Computed values

| Crystal | Space group | Functional | Remark | Heat of formation [eV/atom] |
|---|---|---|---|---|
| monoclinic Ni2RuPtSi4 | Pm, monoclinic | GGA-PBEsol | doubtful: it includes the strain energy of another functional's geometry | -0.6 |
| Ga2TeSe | P63mc | rSCAN | doubtful: it includes the strain energy of another functional's geometry | -0.5 |